## NbBr5 adsorbed on Si-terminated NbSi2(10-12)
rev-vdW-DF2 results
remark: some starts fell apart, so it may be short-lived
shortest bond from adsorbate Nb to surface Si: 2.55 Å
shortest bond from adsorbate Nb to surface Nb: 3.36 Å
shortest bond from adsorbate Br to surface Nb: 2.65 Å
shortest bond from adsorbate Br to surface Si: 2.36 Å
longest Nb-Br bond length within the adsorbate: 2.88 Å